Sc2LuLa3O9 (space group P3m1) / WC (remark: doubtful: it includes the strain energy of another functional's geometry) / enthalpy of formation -3.48 eV atom⁻¹
Pd5Ti3 (space group P4/mmm) / EAM (force field) (remark: doubtful: it relaxed to a cell whose proportions differ from the given one's by over 8%) / second-order elastic constant C44 81.44 GPa / Poisson's ratio (Voigt–Reuss–Hill average) 0.411
Ta3Nb4Ir6 (space group R-3m) / PBEsol / near-Fermi-level density of states (DOS, window half-width ≈ 0.4 eV) 0.824 states/eV per atom
ZrVSi2O7 (space group C2), spins ferromagnetic / r2SCAN / unit-cell parameter a 6.548 Å / lattice constant b 8.507 Å / unit-cell parameter c 4.730 Å / crystal density 3.999 g cm⁻³ / mean nearest-neighbor separation 1.711 Å / β (conventional cell) 102.0 °
Ni3Co6NbTi2 (space group R3m) / r2SCAN / second-order elastic constant C33 440.4 GPa / second-order elastic constant C44 105.8 GPa / Poisson's ratio (Voigt–Reuss–Hill average) 0.285 / vL (polycrystal) 6.703 km/s / polycrystalline shear wave velocity 3.674 km/s / Debye temperature derived from elastic moduli 541.5 K
VMnKF6 (space group P312), (0001)-plane biaxial strain: -3%, cell clamped out of plane / HSE06 / magnetic moment 0.78 μB/atom
NiAs-type BaO, 16 GPa / GLLB-SC (remark: doubtful) / hole eff. mass (directional harmonic avg.) 0.899 m_e
CdPb4Se2Te3 (space group R3m) / r2SCAN / hole eff. mass (directional harmonic avg.) 0.607 m_e
TaSn2Sc3Ca3O14 (space group P321), 12 GPa / HSE06 / mean atomic volume 12.8 Å3/atom
Ag2LiMg3 (space group P4/mmm) / HSE06 (remark: doubtful: it includes the strain energy of another functional's geometry) / enthalpy of formation -0.19 eV atom⁻¹
Ni2AsI (space group R3m) / r2SCAN+rVV10 / near-Fermi-level density of states (DOS, window half-width ≈ 0.2 eV) 1.094 states/eV per atom / Fermi velocity averaged over the Fermi surface 2.571 10⁵ m/s
AlLaF6 (space group Fm-3m), -2% [110] uniaxial strain / r2SCAN (remark: doubtful) / hole eff. mass (directional harmonic avg.) 5.783 m_e
Pt3Ge (space group P63/mmc) / HSE06 / enthalpy of formation -0.24 eV atom⁻¹
ZnPt6Re (space group P4/mmm) / SCAN / computed bandgap 0.00 eV
ordered Ti0.5Hf0.5N (space group R-3m), 8 GPa / PBEsol / mean atomic volume 10.2 Å3/atom
Ti2Ta2CoAl7 (space group Imm2), -1.5% biaxial strain in the (001) plane / r2SCAN / computed bandgap 0.00 eV
Fe7Co (space group Pmmm), on the lattice of Fe7Pt / rVV10 / near-Fermi-level density of states (DOS, window half-width ≈ 0.2 eV) 0.808 states/eV per atom / spin polarization near EF 16.85 % / largest local magnetic moment (spin contribution) 2.657 Bohr magnetons / magnetocrystalline anisotropy per atom (positive favours an easy axis over an easy plane) -0.002 meV atom⁻¹ / magnetocrystalline anisotropy energy density (positive for an easy axis) -0.029 MJ/m³ / element-resolved orbital moment for the most magnetic element 0.064 Bohr magnetons
TiS2 (space group R-3m), 4 GPa / r2SCAN+D3(BJ) / relative change in volume ΔV/V0 -8.578 %
Hf2CaBa3O8 (space group P-3m1) / TPSS (remark: doubtful: it includes the strain energy of another functional's geometry) / enthalpy of formation -3.09 eV atom⁻¹
Ti2Pt3 (space group Cmcm), +2.4% uniaxial strain along [001] / PET-MAD-S 1.6 (machine-learned potential) / mean atomic volume 15.9 Å3/atom
Zn12Cr (space group Im-3) / PBEsol (remark: not the ground state) / magnetic moment 0.16 μB/atom
CdRb2GeTe4 (space group I-42m), same cell size and shape as Cs2CdGeTe4 / HSE06 / mean nearest-neighbor separation 2.932 Å / average distance from the Rb site to its 10 nearest neighbors 3.924 Å
Ga4AsSb3 (space group I-42m) / optB88-vdW / computed bandgap 0.00 eV [observed: GaAs0.25Sb0.75 (alloy, F-43m): band gap = 0.68 eV (polycrystal, 300 K, optical)]
PtCo (space group Pnma) / MACE-MPA-0 (machine-learned potential) / lowest zone-center optical phonon frequency (negative if imaginary) 82.40 cm^-1